DFT results

At the r²SCAN+U level, Sr2ZrVO6 (space group P21/c) shows an average Bader volume of Sr of 15.9 Å3, an average Bader volume of Zr of 9.7 Å3, an average Bader volume of V of 6.7 Å3 and an average Bader volume of O of 13.1 Å3.
At the r²SCAN+rVV10 level, triclinic C<sub>14</sub>H<sub>22</sub>Cd<sub>2</sub>N<sub>6</sub>O<sub>12</sub> (space group P-1) shows an average Bader volume of Cd of 14.8 Å3, an average Bader volume of C of 8.6 Å3, an average Bader volume of O of 15.8 Å3, an average Bader volume of N of 10.6 Å3 and an average Bader volume of H of 5.2 Å3.
According to r2SCAN meta-GGA, orthorhombic Bi<sub>2</sub>Sc<sub>5</sub>As (space group Pnma) has an average Bader volume of Sc of 14.4 Å3, an average Bader volume of Bi of 39.2 Å3 and an average Bader volume of As of 33.2 Å3.
According to r2SCAN meta-GGA, orthorhombic Ga<sub>3</sub>PdLa<sub>4</sub> (space group Pmm2) has an average Bader volume of La of 26.3 Å3, an average Bader volume of Pd of 28.2 Å3 and an average Bader volume of Ga of 28.3 Å3.
At the r2SCAN meta-GGA level, trigonal GaIn<sub>2</sub>Ca<sub>3</sub> (space group P-3m1) shows an average Bader volume of Ca of 15.3 Å3, an average Bader volume of In of 39.5 Å3 and an average Bader volume of Ga of 36.6 Å3.
According to r2SCAN meta-GGA, triclinic Ga<sub>7</sub>In<sub>5</sub> (space group P1) has an average Bader volume of In of 24.8 Å3 and an average Bader volume of Ga of 20.3 Å3.
According to r2SCAN meta-GGA, cubic InIrTb<sub>4</sub> (space group F-43m) has an average Bader volume of Tb of 22.7 Å3, an average Bader volume of Ir of 33.7 Å3 and an average Bader volume of In of 34.5 Å3.
According to r2SCAN meta-GGA, tetragonal RhCs<sub>2</sub>Cl<sub>2</sub>F<sub>4</sub> (space group I4/mmm) has an average Bader volume of Cs of 35.8 Å3, an average Bader volume of Rh of 11.0 Å3, an average Bader volume of Cl of 30.7 Å3 and an average Bader volume of F of 15.9 Å3.